DFT results

According to r²SCAN, Mg$_4$IrIn$_3$ intermetallic in P4/mmm has a reflectance at a wavelength of 450 nm of 74 %, a reflectance at a wavelength of 550 nm of 73 %, a reflectance at a wavelength of 633 nm of 79 % and a reflectance at a wavelength of 650 nm of 79 %.

At the r2SCAN+rVV10 level, hafnium niobium telluride (HfNbTe$_4$) in P$\bar{3}$m1 shows a reflectance at a wavelength of 450 nm of 29 %, a reflectance at a wavelength of 550 nm of 32 %, a reflectance at a wavelength of 633 nm of 45 % and a reflectance at a wavelength of 650 nm of 48 %.

According to r²SCAN, Mg4CuZn2 in R-3m has a reflectance at a wavelength of 450 nm of 77 %, a reflectance at a wavelength of 550 nm of 79 %, a reflectance at a wavelength of 633 nm of 73 % and a reflectance at a wavelength of 650 nm of 71 %.

At the r²SCAN level, yttrium magnesium cobalt germanide (YMgCo$_2$Ge$_2$) in P$\bar{3}$m1 shows a reflectance at a wavelength of 450 nm of 36 %, a reflectance at a wavelength of 550 nm of 42 %, a reflectance at a wavelength of 633 nm of 48 % and a reflectance at a wavelength of 650 nm of 49 %.

According to r²SCAN, palladium tin antimonide (Pd$_6$SnSb) in P4/mmm has a reflectance at a wavelength of 450 nm of 63 %, a reflectance at a wavelength of 550 nm of 66 %, a reflectance at a wavelength of 633 nm of 67 % and a reflectance at a wavelength of 650 nm of 66 %.

According to r²SCAN, TiVW$_2$ intermetallic in F$\bar{4}$3m has a reflectance at a wavelength of 450 nm of 51 %, a reflectance at a wavelength of 550 nm of 53 %, a reflectance at a wavelength of 633 nm of 53 % and a reflectance at a wavelength of 650 nm of 53 %.

According to r²SCAN, yttrium ruthenium germanide (YRuGe$_2$) in Immm has a reflectance at a wavelength of 450 nm of 42 %, a reflectance at a wavelength of 550 nm of 42 %, a reflectance at a wavelength of 633 nm of 46 % and a reflectance at a wavelength of 650 nm of 47 %.

At the r²SCAN level, Zr$_2$IrCu intermetallic in Pmc2$_1$ shows a reflectance at a wavelength of 450 nm of 49 %, a reflectance at a wavelength of 550 nm of 51 %, a reflectance at a wavelength of 633 nm of 54 % and a reflectance at a wavelength of 650 nm of 54 %.